Task: estimate the r²SCAN result for Sb substituting for Sn (next to 5 S and 1 Se) in a sheet of TiSn3S7Se (16.7% Sb).
Answer: work function 5.93 eV

Task: estimate the RPBE result for the (11$\bar{2}$0) face of L11 NiCu (d$_{slab}$ = 7.4 Å).
Answer: work function 3.88 eV

When TaN (phase not stated) is measured, the work function is 4.3 eV (film, approximate, gate metal).
Task: estimate the r²SCAN result for the (11-20) surface of θ-TaN [P-6m2] (4.4 Å film).
Answer: work function 4.30 eV

Task: estimate the PBEsol result for the (001) surface of SrPtIn2 [Cmcm] (15.7 Å film).
Answer: work function 3.96 eV

Task: estimate the PBEsol result for the (110) face of Fe$_{3}$Sn [#225] (d$_{slab}$ = 4.2 Å).
Answer: work function 4.65 eV

Q: What does PBEsol give for the (010) surface of Mo3WSi8 [Immm] (3.9 Å film)?
A: The work function is 4.45 eV.

Q: What does PBEsol give for the (010) face of TaWGe$_{2}$Si$_{2}$ [#38] (d$_{slab}$ = 9.3 Å)?
A: The work function is 4.34 eV.

Task: estimate the PBE+D3(BJ) result for a nanosheet of HfSnSe$_{4}$ [#10] (1 monolayer).
Answer: work function 5.80 eV